{"formula": "AlGa6P4As3", "sg": "R3m", "xc": "MACE-MPA-0 (machine-learned potential)", "elastic constant C44 [GPa]": 36.16}
{"formula": "Pb3SnS4", "sg": "P4/mmm", "xc": "SevenNet-0 (machine-learned potential)", "elastic constant C44 [GPa]": 12.92, "Poisson's ratio (Hill average)": 0.307, "longitudinal speed of sound in a polycrystal [km/s]": 3.422, "transverse speed of sound in a polycrystal [km/s]": 1.807, "elastic Debye temperature [K]": 201.6}
{"formula": "Al2Fe", "sg": "I4/mmm", "case": "in the RuAl2 lattice", "xc": "PBE", "elastic constant C44 [GPa]": 123.1, "Poisson's ratio (Hill average)": 0.176, "longitudinal speed of sound in a polycrystal [km/s]": 6.843, "transverse speed of sound in a polycrystal [km/s]": 4.291, "elastic Debye temperature [K]": 582.8}
{"formula": "SnTi2Ba3O9", "sg": "P4/mmm", "xc": "rigid-ion Morse (force field)", "elastic constant C44 [GPa]": 117.6, "Poisson's ratio (Hill average)": 0.261, "longitudinal speed of sound in a polycrystal [km/s]": 6.596, "transverse speed of sound in a polycrystal [km/s]": 3.753, "elastic Debye temperature [K]": 525.0}
{"formula": "MgSnN2 (magnesium tin nitride)", "sg": "P3m1", "xc": "PBEsol+D3(BJ)", "elastic constant C44 [GPa]": 46.89}
{"formula": "NbRuN", "sg": "P3m1", "xc": "MACE-MPA-0 (machine-learned potential)", "remark": "doubtful: it relaxed to a cell whose proportions differ from the given one's by over 8%", "elastic constant C44 [GPa]": 61.32, "Poisson's ratio (Hill average)": 0.414, "longitudinal speed of sound in a polycrystal [km/s]": 5.315, "transverse speed of sound in a polycrystal [km/s]": 2.038, "elastic Debye temperature [K]": 297.7}
{"formula": "ZrSiS", "sg": "P4/nmm", "xc": "r2SCAN", "elastic constant C44 [GPa]": 91.36, "Poisson's ratio (Hill average)": 0.213, "longitudinal speed of sound in a polycrystal [km/s]": 7.270, "transverse speed of sound in a polycrystal [km/s]": 4.389, "elastic Debye temperature [K]": 560.8}
{"formula": "CdHgZn2S4", "sg": "P3m1", "xc": "SevenNet-0 (machine-learned potential)", "elastic constant C44 [GPa]": 17.29, "Poisson's ratio (Hill average)": 0.343, "longitudinal speed of sound in a polycrystal [km/s]": 4.021, "transverse speed of sound in a polycrystal [km/s]": 1.967, "elastic Debye temperature [K]": 230.3}